DFT results

SnPtS$_{2}$Se$_{2}$, Bi substituting for Se (Bi$_{Se}$) in a sheet, 12.5% Bi
functional: PBEsol
remark: doubtful
work function Φ: 5.72 eV

ZnHgS$_{2}$ (zinc mercury sulfide) in #115
functional: PBE+D3
volume per atom: 22.4 Å³ per atom

W$_{3}$MoO$_{8}$ (tungsten molybdenum oxide) in #44
functional: PBE+D3(BJ)
formation enthalpy: -1.90 eV atom⁻¹

NbS2, neutral S-on-Nb antisite in a sheet, 36-atom cell
functional: PBE
work function Φ: 6.01 eV

Ni2AsI in P-6m2, (11-20) surface, 5.6 Å film
functional: PBEsol
electronic density of states near the Fermi level (within about 0.2 eV): 0.693 states/eV per atom

(001)-oriented orthorhombic iridium monosilicide surface, 6.3 Å film
functional: PBE
remark: doubtful: it includes the strain energy of another functional's geometry
E$_{surf}$: 2.11 J m-2

MgZnSSe in #156
functional: PBEsol
calculated E$_{g}$: 1.92 eV

In$_{3}$GaP$_{4}$ (indium gallium phosphide) in #1, neutral In antisite on the Ga site (In$_{Ga}$), 32-atom cell, from the pure elements
functional: MACE-MPA-0+D3(BJ) (machine-learned potential)
E$_{f}$: 0.35 eV